## Zr on Si's site near the interface of orthorhombic Hf0.5Zr0.5O2(100) on amorphous SiO2, 1.5 Å into the amorphous SiO2 from interface 1, at a site bonded to 4 O
HSE results
remark: one site in one model; this method missed its lab check
isotropic part of the 91Zr hyperfine tensor at the atom with the largest spin, charge state -1: 99.2 MHz

## defect complex of an oxygen vacancy and an added hydrogen atom near the a-ZrO₂/a-Al₂O₃ heterointerface, 1.8 Å into the a-ZrO₂ from interface 1
HSE results
remark: one site in one model; the passivant doesn't stay bonded at the defect; its depth differs with its charge; this method missed its lab check
isotropic part of the 91Zr hyperfine tensor at the atom with the largest spin, charge state +2: -41.0 MHz

## an O vacancy near the interface of ZrO2/SiO2 on Si(001), 0.8 Å into the amorphous SiO2 from interface 3, the second interface of SiO2 with ZrO2, at a site bonded to 1 Si + 2 Zr
HSE results
remark: one site in one model; this method missed its lab check
isotropic part of the 91Zr hyperfine tensor at the atom with the largest spin, charge state -1: -39.7 MHz